Calculated properties

trigonal WNbS2Se2 (P3m1, trigonal) by PBE+D3(BJ) -> formation energy per atom -0.9 eV per atom
rhombohedral Li2TaNbO6 (R3, rhombohedral) by PBEsol -> formation energy per atom -2.7 eV per atom
monoclinic PdPt3Ge2Si2 (Pm, monoclinic) by r2SCAN (remark: doubtful: it includes the strain energy of another functional's geometry) -> formation energy per atom -0.5 eV per atom
trigonal Mg4GeSiO8 (P3m1, trigonal) by PBE -> formation energy per atom -2.5 eV per atom